1. (101)-oriented alpha-cristobalite SiO₂ with 4.9 Q3 Si-OH surface sites per nm², band of the Si-O stretch of O bonded to Hf and Si (mixed with the Hf-O stretch of O bonded to Hf and Si; one mode per cell) at the reacting site before the step Hf-O-H* + GaMe3 → Hf-O-GaMe2* + CH4 (earlier: HfCl4 binds at O-H and loses Cl as HCl, then H2O replaces the grafted group's Cl with OH, releasing HCl (three times)), 1.6 nm² per periodic cell: GGA-PBEsol mean length of the stretching bonds 1.619 Å
2. the product complex of the gas-phase protolysis Mo((CH3)3CN)2(N(CH3)2)2 + N2H4 → Mo((CH3)3CN)2(N(CH3)2)(NH2NH) + HN(CH3)2, singlet: PW6B95-D3(BJ)//ωB97X-D3(BJ) (remark: not checked against measurements) enthalpy at 298 K relative to the separated reactants -24.4 kJ/mol
3. GaAs, As–vacancy defect pair (AsGa–VGa), total spin moment of 1 μB in the 0 charge state and 0 μB in the -1 charge state: DD-r2SCAN (remark: from an extrapolated curve; such values missed their lab check) relaxation energy (charge 0, from the geometry of charge -1) 0.12 eV, Huang Rhys factor (charge 0, from the geometry of charge -1) 9.9
4. 1L-WSe₂, etch step O3(g) → O (on 1 Se) + O2 (near the surface, with no covalent bond to it) (O3 breaking its O-O bond), 1.51 nm² slab cell: rev-vdW-DF2//r2SCAN+rVV10 (remark: not checked against measurements; a spin crossing wasn't calculated; its electronic state is in doubt) reverse barrier 1.36 eV
5. wurtzite GaN (P63mc), Cd on Ga's site next to a vacancy of Ga, net spin 2 μB at charge -2 and 1 μB at charge -3: HISS (remark: the pair isn't bound at some charges; such values missed their lab check) vertical emission energy if radiative (electron capture at charge -2) 0.76 eV, vertical photoionization energy (electron release from charge -3) 2.19 eV, vertical emission energy if radiative (hole capture at charge -3) 1.87 eV, vertical photoionization energy (hole release from charge -2) 3.29 eV
6. cubic Y2O3 (Ia-3), interstitial Ag, in the lowest form on its migration path: HSE (remark: a rival form or path lies close; not checked against measurements) relaxation volume (charge +1, Fermi level at the valence band top) 12.1 Å³, relaxation volume (charge +1, Fermi level at the conduction band bottom) 16.7 Å³
7. decomposition of adsorbed SiH(CH₃)₃ to adsorbed SiH(CH₃)₂ and adsorbed CH₃ on Ru(0001) with 9.8 preadsorbed O atoms per nm², slab cell with a surface area of 1.02 nm²: harmonic transition-state theory on rev-vdW-DF2 (remark: this method missed its lab check on clean surfaces' barriers; the barrier may be too high, as the path starts above the reactants' lowest state; the layer rearranges into a higher form than its reference, and a lower one may exist; any barrier to entering the layer is left out; DFT didn't follow the whole path; may be too fast, as any rise to the separated fragments isn't counted) log10 of the reaction probability per collision from the gas (300 °C, if the layer doesn't block it) -7.2
8. the reaction AlH2(N(CH3)2)* → AlH2* + N(CH3)2* on Al-terminated NiAl(100): harmonic transition-state theory on RPBE//rev-vdW-DF2 log10 of the forward rate constant in s⁻¹ (200 °C) 5.1, log10 of the forward rate constant in s⁻¹ (300 °C) 6.6, log10 of the forward rate constant in s⁻¹ (400 °C) 7.6, log10 of the backward rate constant in s⁻¹ (300 °C, per site at unit coverages) 4.1, log10 of the reaction probability per collision from the gas (300 °C) 0.0